DFT results

bismuth thorium protactinium oxide (BiThPaO6) in Imm2 / AFQMC on the volume (against r²SCAN) / correction by AFQMC to the volume -0.3 %
GaGeO3 in P-31m / AFQMC on the volume (against r²SCAN) / correction by AFQMC to the volume -0.1 %
strontium calcium sulfide (SrCaS2) in I41/amd / AFQMC on the volume (against r²SCAN) / correction by AFQMC to the volume -1.3 %
YAP (AlYO3) / AFQMC on the volume (against r²SCAN) / correction by AFQMC to the volume 0.2 %
Be4Si2BPN8 in P1 / AFQMC on the volume (against r²SCAN) / correction by AFQMC to the volume 0.4 %
Lu2Si2O7 in C2/m / AFQMC on the volume (against r²SCAN) / correction by AFQMC to the volume 1.6 %
rock salt CaTe in Fm-3m / AFQMC on the volume (against r²SCAN+rVV10) / correction by AFQMC to the volume 1.3 %